Simulation summary

Formula; System; Functional; Remark; ¹⁷O quadrupole coupling C_Q (eQV_zz/h) [MHz]
amorphous phase of In-Ga-Zn-O with 1:3:2 cation stoichiometry; "O atom (bonded to 2 Ga and 1 Zn; 3.81 Å from the defect) at an O vacancy holding one H (charge -1; as H on metal; the missing O was bonded to 2 In and 1 Ga; nearest metals Ga at 1.8 Å, In at 1.8 Å, In at 2.0 Å, Ga at 3.2 Å and Ga at 3.2 Å)"; LAK on r2SCAN geometries; "such values missed their lab check; a learned potential made the glass; it may ionize in a larger cell; metals trap two of the electrons, and in HSE06 such forms are almost never as stable as charge +1"; 4.91